Computed values

InGa2Te3, nanosheet by HSE06 hybrid DFT → calculated largest spacing between adjacent energy levels near the Fermi level 2.208 eV, calculated energy gap between occupied and unoccupied states 2.208 eV
Ga2SiO5 [Cmcm, #63], Ni atom occupying a Ga lattice site, 25% Ni by GW (G0W0@r2SCAN) → calculated energy gap between occupied and unoccupied states 1.730 eV
Ti2VC2(001) surface [C2/m, #12], 22.1 Å film by BEEF-vdW → vacuum work function 3.2 eV
Mn2Ge(10-10) surface [P63/mmc, #194], 14.2 Å film by DFT (PBEsol) → electronic density of states near the Fermi level (within about 0.2 eV) 1.005 states/eV per atom, spin polarisation of the electronic states near the Fermi level -18.45 %, largest local spin magnetic moment μ_spin 3.425 μ_B
MoTlOCl4 [C2] by r2SCAN+rVV10 → volume 24 Å³/atom
BaAuSn, slab model of the (11-20) surface, about 12 Å thick, with Pb for the outermost Sn by r2SCAN meta-GGA → vacuum work function 3.5 eV
V6RhCu [Pm-3], neutral C interstitial, 32-atom cell by DFT (PBEsol) → electronic density of states near the Fermi level (within about 0.4 eV) 1.054 states/eV per atom
Ba3Al2Ge2 [Immm, #71] by DFT (PBEsol) → θD from the mean sound velocity 225.4 K
Mg3Zr2 [R-3m, #166], Nb atom occupying a Zr lattice site, 1 in 14 by DFT (PBEsol) → electronic density of states near the Fermi level (within about 0.4 eV) 0.818 states/eV per atom
Sn2Ge2BSi7 [P1, #1], middle pair by r2SCAN-L (remark: doubtful: it includes the strain energy of another functional's geometry) → pair association energy (negative favors association) 0.257 eV
CoNi4Cu5(100) surface [C2/m, #12], 12.4 Å film by PBEsol+DMFT → max. long-lived d moment (PM state) 1.305 μ_B, instantaneous d-shell moment (maximum over sites) 1.723 μ_B, quasiparticle mass enhancement 2.958
Lu2TiO5 [C2/c], neutral Ti vacancy, 32-atom cell by r2SCAN meta-GGA → mean radial displacement of the defect's first coordination shell (positive outward) 0.171 Å, largest host-atom relaxation distance 0.675 Å
Hf4NiSi [P4/mcc, #124] by PET-OMat-S (machine-learned potential) → single-crystal elastic constant C44 54.05 GPa, Poisson's ratio (Voigt–Reuss–Hill average) 0.350, vL (polycrystal) 3.930 km s⁻¹, polycrystalline shear wave velocity 1.888 km s⁻¹, θD from the mean sound velocity 239.5 K
IrPtNi4Al6 [P1], Hg substituting for Al (site 4 of 6), 1 in 18 by r2SCAN meta-GGA → ΔE_sub 2.5 eV
Hf3FeCo2 [P-3m1], neutral Hf-on-Co antisite (site 2 of 3), 36-atom cell by DFT (PBEsol) → electronic density of states near the Fermi level (within about 0.4 eV) 0.838 states/eV per atom, spin polarisation of the electronic states near the Fermi level 6.03 %, total magnetic moment per cell 7.268 μ_B, largest local spin magnetic moment μ_spin 0.735 μ_B
Sc2Zr3Zn2 [R3m, #160], neutral Zr-on-Sc antisite (6-fold site), 28-atom cell, from the pure elements by PET-OMAD-S (machine-learned potential) → ΔEf 0.3 eV